Task: estimate the rVV10 result for Ge4O2SeTe [Pm].
Answer: avg. distance from O to its 3 NNs 2.081 Å

Q: What does rev-vdW-DF2 give for Mo4O2Se3Te3 [Pm]?
A: The avg. distance from O to its 3 NNs is 2.112 Å.

Q: What does PBE give for ZrTi3S2O6 [C2/m]?
A: The avg. distance from O to its 3 NNs is 2.049 Å and the avg. distance from S to its 3 NNs is 2.425 Å.

Task: estimate the PBEsol result for HfZr2TiSO7 [C2].
Answer: avg. distance from O to its 3 NNs 2.088 Å and avg. distance from S to its 3 NNs 2.373 Å